Computed values

Cl16 Ti6 Y1 in P3̄m1 by r2SCAN+rVV10 => energy barrier for interlayer sliding 1.19 meV/Å², interlayer slip barrier (harder-to-shear interface if there are two) 1.19 meV/Å²
bismuth trichloride in P2₁/c by r2SCAN+D4 => energy barrier for interlayer sliding 4.48 meV/Å², interlayer slip barrier (harder-to-shear interface if there are two) 4.48 meV/Å²
F6 Ge1 Na2 Sn1 in Pm by rev-vdW-DF2 => energy barrier for interlayer sliding 4.01 meV/Å², interlayer slip barrier (harder-to-shear interface if there are two) 4.01 meV/Å²
Br1 Cl1 Gd1 in R3m by r2SCAN+rVV10 => energy barrier for interlayer sliding 1.09 meV/Å², interlayer slip barrier (harder-to-shear interface if there are two) 1.09 meV/Å²